compound, symmetry, theory, result, measured
tetragonal CuPt2Fe, I4/mmm, r²SCAN, crystal density 15.45 g/cc; atomisation energy per atom 5.31 eV atom⁻¹; N(E_F) 0.401 per eV per atom, "CuPt2Fe (tulameenite, P4/mmm): density = 15.62 g/cm³ (calculated from X-ray cell)"
monoclinic Bi2Au2AgNa3, C2/m, r2SCAN+rVV10, crystal density 8.10 g/cc; decomposition energy ΔE_d (compound minus competing phases) 29 meV/atom; atomisation energy per atom 2.71 eV atom⁻¹; N(E_F) 0.02 per eV per atom, -
FeV2S4, C2/m, GGA-PBEsol, crystal density 4.97 g/cc; N(E_F) 0.50 per eV per atom, -
tetragonal PdK2Cl5, P4/mmm, HSEsol, crystal density 2.66 g/cc, -
trigonal PdAg2I6, P-31m, r2SCAN+rVV10, crystal density 6.40 g/cc; decomposition energy ΔE_d (compound minus competing phases) 57 meV/atom; atomisation energy per atom 2.32 eV atom⁻¹, -
monoclinic niobium tetrabromide, C2/m, r2SCAN+D4, crystal density 4.63 g/cc; decomposition energy ΔE_d (compound minus competing phases) -12 meV/atom, NbBr4 (orthorhombic): density = 4.77 g/cm³ (X-ray density)
Sc3MgRu2, P4/mmm, r²SCAN, crystal density 5.29 g/cc; decomposition energy ΔE_d (compound minus competing phases) -21 meV/atom; atomisation energy per atom 4.89 eV atom⁻¹; N(E_F) 0.60 per eV per atom, -
monoclinic Co2Ag3F7, C2/m, r2SCAN+U, crystal density 6.34 g/cc; decomposition energy ΔE_d (compound minus competing phases) 32 meV/atom, -
Li2AgAuS2, C2/c, GGA-PBEsol, crystal density 5.78 g/cc, -
tetragonal Fe2BeSe4, I-4, r2SCAN+rVV10, crystal density 4.80 g/cc; atomisation energy per atom 3.96 eV atom⁻¹, -
tetragonal OsMn2, I4/mmm, r²SCAN, crystal density 12.14 g/cc; atomisation energy per atom 4.94 eV atom⁻¹; N(E_F) 0.60 per eV per atom, -
Y7Sc2P, R-3m, r²SCAN, crystal density 4.06 g/cc; decomposition energy ΔE_d (compound minus competing phases) 77 meV/atom; atomisation energy per atom 4.33 eV atom⁻¹; N(E_F) 0.70 per eV per atom, -